Calculations on the (100) surface of CoPt2Cu (I4/mmm) (3.8 Å film) with r²SCAN yield a mean nearest-neighbour distance of 2.561 Å, a slab thickness between the outermost nuclei of 2.214 Å and a minimum interatomic distance of 2.544 Å.
Calculations on BaSr₃Sb₂O(100) surface (I4mm, tetragonal) (7.4 Å film) with r²SCAN yield a mean nearest-neighbour distance of 2.831 Å, a slab thickness between the outermost nuclei of 5.429 Å and a minimum interatomic distance of 2.440 Å.
Calculations on the (110) surface of ScMnRh2 (Fm-3m) (4.4 Å film) with PBEsol yield a mean nearest-neighbour distance of 2.560 Å, a slab thickness between the outermost nuclei of 2.586 Å and a minimum interatomic distance of 2.553 Å.
Calculations on Li₆UO₆(101̄1) surface (R3̄m, rhombohedral) (10.3 Å film) with HSE06 yield a mean nearest-neighbour distance of 1.925 Å, a slab thickness between the outermost nuclei of 8.534 Å and a minimum interatomic distance of 1.877 Å.